Simulation summary

r²SCAN+rVV10 predicts that Ba5GeBr5 in C2/m, #12 has a ⟨q_Bader⟩(Ba) of 1.31 e, a ⟨q_Bader⟩(Ge) of -2.19 e and a ⟨q_Bader⟩(Br) of -0.87 e.

r²SCAN+rVV10 gives C18H12Cl2N2O in P-1, #2 a ⟨q_Bader⟩(C) of 0.12 e, a ⟨q_Bader⟩(H) of 0.09 e, a ⟨q_Bader⟩(O) of -1.19 e, a ⟨q_Bader⟩(N) of -0.81 e and a ⟨q_Bader⟩(Cl) of -0.24 e.

DFT (r2SCAN) predicts that Rh3IrCu in P-1, #2 has a ⟨q_Bader⟩(Rh) of -0.03 e, a ⟨q_Bader⟩(Ir) of -0.17 e and a ⟨q_Bader⟩(Cu) of 0.26 e.

r²SCAN+rVV10 predicts that Zn4(C2O4)(PO4)2·2H2O in P21/c, #14 has a ⟨q_Bader⟩(Zn) of 1.43 e, a ⟨q_Bader⟩(H) of 0.65 e, a ⟨q_Bader⟩(C) of 1.76 e, a ⟨q_Bader⟩(P) of 3.86 e and a ⟨q_Bader⟩(O) of -1.40 e.